First-principles data

* clean α-quartz SiO2(0001), reconstructed with Si–O–Si bridges, surface Si atom (bonded to 3 O, and to N of the adsorbate; 0.1 Å below the adsorbate-free surface's top heavy atom) beside the adsorbed product of the step SiMe3(NMe2) → SiMe3* + NMe2*, coverage 0.70 per nm²: r2SCAN on r2SCAN+rVV10 geometries (remark: the product may have lower forms) Si Bader charge (ground state) 3.15 e, atoms-in-molecules (AIM) charge on Si with the core vacancy present and its charge counted 3.23 e